DFT results

* Ga6Te3Se2S, nanosheet: r2SCAN+rVV10 (remark: doubtful: it includes the strain energy of another functional's geometry) enthalpy of mixing from the two-dimensional end members Ga2TeSe and Ga2TeS of the same structure type -1.511 meV atom⁻¹